Simulation summary

CH3OH adsorbed on Mo(110) precovered with 1.1 PhMe per nm² (1.75 nm² cell) was studied in rev-vdW-DF2, where its net Bader charge on the adsorbate equals -0.06 e, its work function change on adsorption equals -0.28 eV and its highest harmonic wavenumber of the adsorbate equals 3395 cm-1.